According to MN15-L, Ag₂Cr [I4/mmm] has a magnetic moment of 0.00 μ_B/atom.